[transition-state theory on rev-vdW-DF2//r²SCAN+rVV10 (no better than guessing on published processes)] bare molybdenum(110) versus amorphous SiO2, OH coverage 4.1 nm⁻², initial uptake of MoCl5 after the inhibitor acetylacetone (enol) (100 Pa; a layer with a one-molecule gap in each cell wherever it stays), precursor partial pressure 10 Pa (remark: this method missed its lab check on sticking probabilities; first steps on ideal surfaces, not a film's selectivity; one patch of a glass that a learned potential made; the slab has a lower form; this approach missed its lab check on selectivity; uptake on Mo(110) may be too high; uptake on SiO2 may be too low): log10 of the relative uptake rate on Mo(110) versus SiO2 at 250 °C = 2.0, log10 of the relative uptake rate on Mo(110) versus SiO2 at 400 °C = 2.5